crystal  space group  case  method  remark  result
Al<sub>3</sub>ZnSc<sub>4</sub> (11-20) surface  R-3m  -  r2SCAN  -  surface energy γ 1.4 J/m²
MoTi<sub>5</sub>N<sub>6</sub>  C2/m  -  r2SCAN  -  E<sub>f</sub> -1.7 eV per atom
Mg<sub>2</sub>Y<sub>2</sub>La  I4/mmm  -  r2SCAN  -  shear modulus of elasticity 21 GPa; elastic modulus 53 GPa
Pt2MnSi  Pmmm  -  r2SCAN, for the best-conducting or the mean polarisation  above a zero of ε1 at 4.69 eV that is too damped to count  lowest plasmon energy ħω_p (highest-conductivity or averaged polarization) 18.75 eV
HfTi4N4  C2/m  (201) surface  r2SCAN  -  surface energy γ 1.8 J/m²
HoCsTe<sub>2</sub>  P6<sub>3</sub>/mmc  -  r2SCAN+rVV10  -  κ<sub>lat</sub> along the a axis at 300 K from the phonon Boltzmann equation in r2SCAN 2.28 W/(m·K); lattice thermal conductivity along the b axis at 300 K (BTE, r2SCAN) 2.28 W/(m·K); c-axis κ<sub>lat</sub> at 300 K from first-principles Boltzmann transport (r²SCAN) 1.56 W/(m·K); phonon mean-free-path at a normalised accumulated thermal conductivity of 0.5 at 300 K (Peierls–Boltzmann equation, r²SCAN) 15.8 nm; isotopically pure average lattice thermal conductivity at 300 K (r2SCAN, BTE) 2.05 W/(m·K); four-phonon scattering fraction for heat-carrying modes at 300 K from the Boltzmann transport equation with r2SCAN 8.0 %
LaMg2Ni9  R-3m  -  r2SCAN, at 300 K with vibrations  -  equilibrium volume at 300 K (r2SCAN + phonons) 13.57 Å³/atom
Li4TeO5  P-1  -  r2SCANh  -  high-frequency relative permittivity 3.10; frequency of the lowest-lying optic mode at the zone centre 82 cm⁻¹; maximum phonon frequency ω<sub>max</sub> at Γ (with NAC) 817 cm⁻¹
ZnBa<sub>2</sub>Se<sub>3</sub>  Pnma  -  r2SCAN+rVV10  -  mean atomic volume 30 Å³/atom
Zr<sub>2</sub>Mg (10-11) surface  R-3m  -  r2SCAN+rVV10  -  WF 3.8 eV
Ti<sub>6</sub>Zn<sub>3</sub>Li<sub>3</sub>O<sub>16</sub> (001) surface  P2<sub>1</sub>  -  r2SCAN  -  ionization potential 3.5 eV
Mn<sub>2</sub>CuCaO<sub>6</sub>  C2/m  -  r2SCAN+U  -  maximum on-site magnetic moment 2.62 μB; net magnetization 0.00 T; energy change from FM to the most stable non-FM ordering -33.2 meV per magnetic atom
CuTi<sub>2</sub>Sb<sub>3</sub>  P-4m2  -  r2SCAN+rVV10  the magnetic order is undecided  maximum on-site magnetic moment 0.18 μB; net magnetization 0.05 T; modulus of the electron spin polarization P(E<sub>F</sub>) 13 %
Sc<sub>5</sub>O<sub>7</sub> (101) surface  C2/m  -  PBEsol  -  surface energy γ 1.2 J/m²
TiBa<sub>2</sub>O<sub>4</sub>  P2<sub>1</sub>/c  -  Boltzmann equation in r2SCAN  -  Wigner coherence term as a fraction of the total lattice thermal conductivity at 300 K (r2SCAN, Boltzmann transport) 29.37 %; r2SCAN anisotropy ratio (max/min) of the lattice thermal conductivity κ<sub>L</sub> at 300 K 1.48; lowest directional κ<sub>L</sub> at 300 K (r2SCAN) 1.05 W/(m·K); mean fractional phonon linewidth ⟨Γ/ω⟩ at T = 300 K from r²SCAN 4.9 %; direction-averaged lattice contribution to the thermal conductivity at 300 K from Boltzmann transport theory at the r2SCAN level 1.25 W/(m·K)
NiSbO4  I41md  -  r2SCAN  only rough, in a semimetal  ratio of the second-largest to the largest principal plasma energy 1